Calculated properties

When the (001) surface of Pd [Fm-3m] (11.7 Å film) is calculated with PET-MAD-S 1.6 (machine-learned potential), the surface formation energy is 1.74 J m⁻². As measured, Pd (fcc, Fm-3m) has a mean surface energy of 2.1 J/m². When a (001)-oriented surface of Al (14.1 Å thick) is calculated with r2SCAN+D3(BJ), the surface formation energy is 1.37 J m⁻². Experiment gives Al (Fm-3m) a mean surface energy of 1.14 J/m² (at 23-32% of melting temperature, possibly oxidized surface, void annealing). We ran DFT (PBEsol) on the (001) surface of CrB [Cmcm] (5.8 Å film) (remark: doubtful: it includes the strain energy of another functional's geometry) and found that its surface formation energy is 4.32 J m⁻². When the (10-10) surface of CsRbCl2 [P-3m1] (16.0 Å film) is calculated with DFT (PBE) (remark: doubtful: it includes the strain energy of another functional's geometry), the surface formation energy is 0.16 J m⁻². We ran DFT (PBEsol) on a (100)-oriented surface of In₂AlSb₃ [I4̄m2, No. 119] (4.5 Å thick) and found that its surface formation energy is 0.43 J m⁻². When a (010)-oriented surface of AuCuIn₈ [C222, No. 21] (12.2 Å thick) is calculated with AM05 (remark: doubtful: it includes the strain energy of another functional's geometry), the surface formation energy is 0.48 J m⁻². When a (100)-oriented surface of HfZrCu [I4mm, No. 107] (7.9 Å thick) is calculated with r2SCAN+SOC (remark: doubtful: it includes the strain energy of another functional's geometry), the surface formation energy is 2.13 J m⁻². When a (111)-oriented surface of Cu (6.2 Å thick) is calculated with DFT (PBE) (remark: doubtful: it includes the strain energy of another functional's geometry), the surface formation energy is 1.31 J m⁻². As measured, Cu (Fm-3m) has a mean surface energy of 1.73 J/m² (at high temperature, in vacuum or inert gas, zero creep). We ran PET-OMat-S (machine-learned potential) on a (110)-oriented surface of KTlI₂ [P4/mmm, No. 123] (9.2 Å thick) and found that its surface formation energy is 0.10 J m⁻². We ran DFT (PBEsol) on a (010)-oriented surface of LaAu [Cmcm, No. 63] (17.0 Å thick) and found that its surface formation energy is 0.81 J m⁻². When a (100)-oriented surface of D022 NbAl₃ (5.7 Å thick) is calculated with DFT (PBE) (remark: doubtful: it includes the strain energy of another functional's geometry), the surface formation energy is 2.09 J m⁻². We ran MACE-MPA-0 (machine-learned potential) on the (11-20) surface of InBP2 [R3m] (3.7 Å film) and found that its surface formation energy is 0.17 J m⁻². When a (101)-oriented surface of CaCo₂As₂ [I4/mmm, No. 139] (3.7 Å thick) is calculated with MACE-MPA-0 (machine-learned potential), the surface formation energy is 1.02 J m⁻². When the (110) surface of MgCuSn [F-43m] (8.7 Å film) is calculated with DFT (PBEsol), the surface formation energy is 1.04 J m⁻². When the (11-20) surface of NbSiC2 [R3m] (6.4 Å film) is calculated with PET-MAD-S 1.6 (machine-learned potential), the surface formation energy is 2.07 J m⁻². We ran PET-MAD-S 1.6 (machine-learned potential) on a (112̄0)-oriented surface of Ca₂N [R3̄m, No. 166] (9.0 Å thick) and found that its surface formation energy is 0.94 J m⁻². When the (010) surface of TiCoNi2Al2 [Amm2] (8.3 Å film) is calculated with DFT (LDA) (remark: doubtful: it includes the strain energy of another functional's geometry), the surface formation energy is 2.17 J m⁻². When a (001)-oriented surface of BaAg₂TiSe₄ [I222, No. 23] (4.2 Å thick) is calculated with DFT (LDA) (remark: doubtful: it includes the strain energy of another functional's geometry), the surface formation energy is 0.48 J m⁻². When a (100)-oriented surface of ZrMoIr₂Si₂ [Pmn2₁, No. 31] (7.6 Å thick) is calculated with DFT (r2SCAN), the surface formation energy is 2.72 J m⁻². We ran PET-OMat-S (machine-learned potential) on a (112̄0)-oriented surface of PbSi₃C₄ [P3m1, No. 156] (8.1 Å thick) and found that its surface formation energy is 0.97 J m⁻². When the (010) surface of WIrO4 [Cmmm] (10.0 Å film) is calculated with DFT (PBE) (remark: doubtful: it includes the strain energy of another functional's geometry), the surface formation energy is 0.91 J m⁻². When the (110) surface of SnGeO4 [I41md] (4.6 Å film) is calculated with DFT (LDA) (remark: doubtful: it includes the strain energy of another functional's geometry), the surface formation energy is 1.34 J m⁻². When a (010)-oriented surface of SrSnS₂ [P2₁/c, No. 14] (17.5 Å thick) is calculated with DFT (r2SCAN), the surface formation energy is 0.29 J m⁻². We ran PET-OMAD-S (machine-learned potential) on a (112̄0)-oriented surface of SnHfGe₂ [R3m, No. 160] (8.7 Å thick) (remark: doubtful: the cells may differ in a second way, such as a distortion that only some of them made, so their differences needn't come from the stated change) and found that its surface formation energy is -0.31 J m⁻². When a (112̄0)-oriented surface of LiCoO₂ [P6₃mc, No. 186] (4.3 Å thick) is calculated with DFT (PBE), the surface formation energy is 1.91 J m⁻². We ran DFT (r2SCAN) on the (010) surface of PdNiSi2 [Pmmn] (9.9 Å film) and found that its surface formation energy is 1.35 J m⁻². We ran PET-OMAD-S (machine-learned potential) on a (100)-oriented surface of IrNiSi₂ [Pmn2₁, No. 31] (5.2 Å thick) and found that its surface formation energy is 2.14 J m⁻². When a (101̄0)-oriented surface of MgAu₂Al [P6₃/mmc, No. 194] (11.5 Å thick) is calculated with MACE-MPA-0 (machine-learned potential), the surface formation energy is 1.14 J m⁻². We ran DFT (r2SCAN) on the (11-20) surface of MgZnTe2 [P3m1] (8.8 Å film) and found that its surface formation energy is 0.29 J m⁻². We ran SevenNet-l3i5 (machine-learned potential) on the (010) surface of Ga2AlPAs2 [Cm] (5.9 Å film) and found that its surface formation energy is 0.70 J m⁻². We ran PET-OMat-S (machine-learned potential) on a (110)-oriented surface of GaSb (17.6 Å thick) and found that its surface formation energy is 0.44 J m⁻². We ran DFT (PBEsol) on the (010) surface of VW2Si6 [Immm] (7.8 Å film) and found that its surface formation energy is 2.64 J m⁻².